DFT results

[rev-vdW-DF2] monoclinic RuO4 [C2/c], at 6 GPa: hole effective mass (harmonic mean over directions) = 1.590 m_0